Computed values

Sb4As2Se3(20-1) [C2/m] by r2SCAN+rVV10 → surface energy γ 0.30 J/m²